DFT results

bare (111)-oriented aluminum surface, surface Al atom (bonded to 6 Al, and to Cl of the adsorbate; 0.3 Å above the adsorbate-free surface's top heavy atom; one of 4 alike) beside intact adsorbed MoCl5, adsorbate coverage of 0.91 per nm² by r²SCAN+rVV10 (remark: may be in another magnetic state) => d_min(Al–Al) 2.83 Å, longest Al–Al bond length 2.91 Å, Al–Cl bond length to the adsorbate 2.34 Å